Simulation summary

- W (Pm3̄n, No. 223), A15 structure, in tension along [110], other stresses relaxed: r²SCAN (remark: past the first instability in r2SCAN) shortest W–W bond length at peak stress among bonds present in the unstrained crystal 2.45 Å, length of the longest original W–W bond at the stress maximum 3.29 Å